Calculated properties

Task: estimate the r2SCAN meta-GGA result for BiAsO4 in #141.
Answer: highest vibration at Γ, without the longitudinal shift 842 cm⁻¹, strongest Raman line between 700 and 1400 cm⁻¹ 842 cm⁻¹, scattering efficiency of the strongest Raman line between 700 and 1400 cm⁻¹ 534.9 10⁻⁹ per cm and steradian, scattering efficiency of all the Raman lines between 700 and 1400 cm⁻¹, longitudinal ones aside 950.9 10⁻⁹ per cm and steradian and share of the strongest Raman line between 700 and 1400 cm⁻¹ in the spectrum's area 39 %

Task: estimate the r2SCAN meta-GGA result for the cesium rubidium mercury oxide Cs2Rb2HgO2 in #156.
Answer: calculated least direct gap 0.14 eV

Task: estimate the r2SCAN meta-GGA result for AuAsSe in #8.
Answer: formation energy 0.0 eV per atom

Task: estimate the r2SCAN+rVV10 result for RbSnSb in P63mc.
Answer: magnetic moment 0.0 μB per atom

Task: estimate the r2SCAN meta-GGA result for the zirconium cobalt arsenide Zr2CoAs2 in #194.
Answer: largest atomic moment 0.93 μB, magnetisation 0.00 T, size of the spin polarisation at Fermi level 0.0 % and lead of parallel spins over the best other order -6 meV per magnetic atom

Measurements on CaCO3 (R-3c) find a density of 2.71 g/cm³ (calcite, 298 K) and a cohesive energy of 2849.3 kJ/mol (298 K, enthalpy of atomisation at 298.15 K).
Q: What does r2SCAN meta-GGA give for calcite CaCO3 in #167?
A: The density is 2.71 g/cm³, the energy above competing phases is -223 meV/atom and the cohesive energy is 6.08 eV/atom.

Q: What does r2SCAN meta-GGA give for the yttrium tantalum boride YTaB4 in #65?
A: The formation energy is -0.7 eV per atom.

Task: estimate the r2SCAN meta-GGA result for ScNaSi2O6 pyroxene.
Answer: density 3.21 g/cm³, energy above competing phases -32 meV/atom and cohesive energy 6.31 eV/atom

Q: What does r2SCAN meta-GGA give for the lithium magnesium palladium germanide Li3MgPd2Ge2 in #122?
A: The volume is 14 Å³ per atom.

Task: estimate the r2SCAN meta-GGA result for Zn(HCO2)2 in #14.
Answer: volume 10 Å³ per atom

Q: What does r2SCAN+rVV10 give for Rb2NaBiCl6 in Fm-3m?
A: The formation energy is -1.9 eV per atom.

Task: estimate the DFT (PBE) result for Sc2NF2 in P-3m1.
Answer: formation energy -2.9 eV per atom